Calculations on ZnHg2S3 (Cc) (wavelength: 355, thickness: 2000, diameter: 50, bias: 3, gap: HSE06, bands: semilocal) with a photodiode's simulation (drift-diffusion, with HSE06's gap and AMSET on r2SCAN's bands) yield a photodetector bandwidth of 11.43 GHz, a QE at 355 nm of 100 %, a bandwidth-efficiency product of 11.43 GHz and a saturation current density J_sat of 662.0 A/cm².
With a photodiode's simulation (drift-diffusion, with HSE06's gap and carriers and r2SCAN's spectrum), we obtain for LaTeI (Pnma) (wavelength: 193, thickness: 2000, diameter: 50, bias: 3, gap: HSE06, bands: hse06) a photodetector bandwidth of 1.45 GHz, a QE at 193 nm of 100 %, a bandwidth-efficiency product of 1.45 GHz and a saturation current density J_sat of 86.6 A/cm².
With a photodiode's simulation (drift-diffusion, with HSE06's gap and carriers and r2SCAN+rVV10's spectrum), we obtain for germanium ditelluride (I-42d) (remark: for evenly absorbed light, since the calculation absorbs none) a photodetector bandwidth of 4.60 GHz and a saturation current density J_sat of 951.2 A/cm².
With a photodiode's simulation (drift-diffusion, with HSE06's gap and AMSET on r2SCAN's bands), we obtain for Zr3GeO8 (I-42m) a photodetector bandwidth of 3.40 GHz, a bandwidth-efficiency product of 3.40 GHz, a saturation current density J_sat of 1060.2 A/cm² and a QE at 193 nm of 100 %.